According to r2SCAN, Ti at the Nb position (Ti_Nb) in zeta-niobium(V) oxide has a Bader charge of the Ti atom in charge state +3 of 2.34 e, a Bader charge of the Ti atom in charge state +2 of 2.32 e and a Bader charge of the Ti atom in charge state -1 of 2.35 e.
At the r2SCAN level, the Ti interstitial (Tiᵢ) in Si (silicon) (remark: may be far off, from a poor partition) shows a Bader charge of the Ti atom in charge state +2 of 1.21 e and a Bader charge of the Ti atom in charge state +1 of 1.12 e.
At the r2SCAN level, Ti at the Be position (Ti_Be) in wurtzite beryllia (remark: may be far off, from a poor partition) shows a Bader charge of the Ti atom in charge state +2 of 2.26 e, a Bader charge of the Ti atom in charge state +1 of 1.93 e, a Bader charge of the Ti atom in charge state 0 of 1.49 e, a Bader charge of the Ti atom in charge state -1 of 1.03 e and a Bader charge of the Ti atom in charge state -4 of -1.32 e.
At the r2SCAN level, interstitial Ti in α-Si3N4 (P31c) (remark: this charge state isn't settled) shows a Bader charge of the Ti atom in charge state +3 of 1.88 e, a Bader charge of the Ti atom in charge state +2 of 1.50 e, a Bader charge of the Ti atom in charge state +1 of 1.12 e, a Bader charge of the Ti atom in charge state 0 of 0.86 e and a Bader charge of the Ti atom in charge state -3 of 1.06 e.
At the r2SCAN level, the Ti interstitial (Tiᵢ) in tetragonal HfO₂ (hafnia) (No. 137) shows a Bader charge of the Ti atom in charge state +4 of 2.27 e, a Bader charge of the Ti atom in charge state +3 of 1.94 e, a Bader charge of the Ti atom in charge state +2 of 1.60 e, a Bader charge of the Ti atom in charge state +1 of 1.37 e and a Bader charge of the Ti atom in charge state 0 of 1.16 e.
At the r2SCAN+rVV10 level, a top Ti atom (originally bonded to 4 O and 2 F) carrying 4 hfac (the surface has 4 F fewer) on fluorinated anatase TiO₂(101) at an F density of 10.3 per nm² (1.16 nm² cell) (remark: crowded by its periodic images) shows a Bader net atomic charge (NAC) of Ti of 2.41 e, a total Bader charge of the ligands of -2.35 e, an outward atomic displacement of Ti of 2.75 angstrom, a shortest bond length between the Ti atom and the surface of 1.90 angstrom and a residual coordination number of the Ti atom to the surface of 1.
According to r2SCAN, the Ti interstitial (Tiᵢ) in cubic calcium fluoride (remark: the guest may have taken a host atom's site) has a Bader charge of the Ti atom in charge state +4 of 2.56 e and a Bader charge of the Ti atom in charge state +3 of 2.19 e.
According to r2SCAN, interstitial Ti in GaAl7N8 (Cm) (an ordered alloy) (remark: this charge state isn't settled) has a Bader charge of the Ti atom in charge state +1 of 1.26 e.
At the r2SCAN level, Ti at the Zn position (Ti_Zn) in ZnSe (zinc(II) selenide) shows a Bader charge of the Ti atom in charge state +2 of 1.73 e, a Bader charge of the Ti atom in charge state +1 of 1.60 e and a Bader charge of the Ti atom in charge state 0 of 1.35 e.
According to r2SCAN, the Ti interstitial (Tiᵢ) in FeSi-type ruthenium monosilicide (No. 198) (remark: the guest may have taken a host atom's site; may be far off, from a poor partition) has a Bader charge of the Ti atom in charge state +2 of 1.43 e.
At the r2SCAN level, Ti on Al's site in YAG (Y3Al5O12) (Ia-3d) (on the 16a site with 6 O neighbours at a mean 1.92 Å) shows a Bader charge of the Ti atom in charge state +1 of 2.40 e, a Bader charge of the Ti atom in charge state 0 of 2.04 e and a Bader charge of the Ti atom in charge state -1 of 1.79 e.
At the r2SCAN level, the Ti interstitial (Tiᵢ) in zinc-blende silicon carbide (remark: this charge state isn't settled) shows a Bader charge of the Ti atom in charge state +2 of 1.38 e, a Bader charge of the Ti atom in charge state +1 of 1.32 e and a Bader charge of the Ti atom in charge state 0 of 1.24 e.